Calculated properties

When Re randomly substituted for W in W (tungsten) (Im$\bar{3}$m) (25.0 defects per 100 lattice sites) is calculated with GGA-PBEsol, the typical d$_{NN}$(Re–Re) is 2.74 angstrom, the typical shortest Re–W distance for each Re atom is 2.69 angstrom and the typical d$_{NN}$(W–W) is 2.69 angstrom.